DFT results

Formula, Symmetry, Case, Method, Remark, Result
trigonal BiIMgZn, P3m1, -, SevenNet-0 (machine-learned potential), doubtful: it relaxed to a cell whose proportions differ from the given one's by over 8%, cell volume per atom 36 Å^3/atom
monoclinic Cu7InO4, C2/m, "(001)-plane biaxial strain: +3.6%, cell clamped out of plane", optB88-vdW, -, CBM effective mass 1.00 m0
rhombohedral Ca7Ir2MnO12, R32, -, PBE+U, -, magnetic moment 0.3 μB per atom
rhombohedral O6Ti3V, R3, -, GGA-PBE, -, ΔHf -2.9 eV per atom